Crystal; Space group; System; Method; Formation energy per atom [eV per atom]; observed
Mg4Pt3H6; Im-3m; -; r²SCAN; -0.55; -
Mn₃Rh; C222₁; -; r²SCAN; -0.24; -
Rb₂Au₃Tl; Pmma; -; GGA-PBE; -0.28; -
LiLa₂SbN₄; P2₁/m; -; r2SCAN+rVV10; -0.92; -
Ge₂V₃O₁₀; P4₂/mnm; -; r2SCAN+U; -2.24; -
Ba₂Sr₂Ta₂O₉; P321; -; HSE; -3.07; -
MgZn₂V₃O₈; P1̄; -; r2SCAN+U; -2.40; -
LaScF₆; C2; -; r²SCAN; -4.30; -
CsFeZnAs₂; Pmma; -; r²SCAN; -0.42; -
Be₂AlB; Cmcm; -; r²SCAN; 0.06; -
cesium tetraiodocadmate; I4̄2m; -; r2SCAN+rVV10; -1.32; -
lithium orthothiophosphate; P4̄3m; -; r2SCAN+rVV10; -1.04; -
Bi₂Cd₂Se₅; P3̄m1; -; r2SCAN+rVV10; -0.50; -
Mn₂TeO₆; P2₁2₁2; -; r2SCAN+U; -1.65; -
U₃Fe₄Ge₄; Immm; -; GGA-PBE; -0.25; -
Fe₂SiO₄F₂; C2; -; GGA-PBE; -1.93; -
NiReO₄; Cmmm; -; GGA-PBE; -1.27; -
SnSiS₃; P2₁/c; -; GGA-PBE; -0.55; -
RbCeHgSe₃; Cmcm; -; r2SCAN+rVV10; -1.44; -
CaNiF₆; R3̄; -; r²SCAN; -2.68; -
Ti₄As₃; I4̄3d; -; GGA-PBE; -0.90; -
Zr₆Co₁₆Ge₇; Fm3̄m; -; r²SCAN; -0.40; -
Li₃Sb₅O₁₃; R3; -; r²SCAN; -1.70; -
NaCoZr₂F₁₁; C2/m; -; r2SCAN+U; -3.60; -
scandium chromite; R3c; -; r2SCAN+rVV10; -3.17; -
Ba₃PbHf₂O₉; P3̄c1; NM calculation; r2SCANh; -3.08; -
Re₄CoOs₂Ir; Amm2; -; r²SCAN; -0.13; -
YPdGe; Imm2; -; r²SCAN; -1.03; -
Li₂MgF₄; Imma; -; r²SCAN; -3.43; -
BaSrTiO4; C2/m; -; r²SCAN; -3.27; BaSrTiO4 (phase not stated): formation enthalpy = -2276.1 kJ/mol
TcMn₆Ir₆; P4/m; -; r²SCAN; -0.41; -
Sr2PdGe2O7; C2/c; -; r²SCAN; -2.16; -